Computed values

1. SmCo4Sn6 (space group I-42m): r2SCAN+rVV10 compression modulus 115 GPa
2. ScHfSb (space group P4/nmm): r2SCAN compression modulus 94 GPa
3. trirutile Cr2TeO6: r2SCAN compression modulus 223 GPa
4. Hf2Al4C5 (space group R-3m): PBEsol compression modulus 196 GPa
5. Ba2W2N5 (space group P21/c): r2SCAN compression modulus 43 GPa
6. LiCa26O27 (space group Fm-3m): r2SCAN compression modulus 114 GPa
7. Cu4TiTe4 (space group I-42m): r2SCAN+rVV10 compression modulus 62 GPa
8. CoIr8 (space group I4/mmm): r2SCAN compression modulus 350 GPa